{"formula": "2H-moly disulfide", "sg": "P6₃/mmc", "case": "W_Mo–N_S, 2H polytype, at the measured lattice, charge -1, atom: W with 1 N at 2.01 Å and 5 S at 2.41 to 2.42 Å, part of the defect", "xc": "PBEsol ΔSCF on r2SCAN geometries", "remark": "such values missed their lab check, which had only other elements", "W 4f binding energy minus that of tungsten substituting for molybdenum in charge state 0 [eV]": -0.40}
{"formula": "amorphous HfO₂/monolayer WSe₂ stack", "case": "W atom (bonded to 1 H at 1.86 Å and 5 Se at 2.50 to 2.53 Å; bonded to the added H; 3.1 Å into the monolayer WSe2 from the other interface) at a Se vacancy with added 2 H (charge -1; spin moment 1 μB; 2.0 Å into the monolayer WSe2 from the interface) in a stack", "xc": "HSE06 ΔSCF on HSE06+D3(BJ) geometries", "remark": "atoms' shifts narrowly missed their lab check; one small model of the interface; the mean of any spin-split line", "ΔEB(W 4f) relative to the same atom in the defect-free system [eV]": -0.61}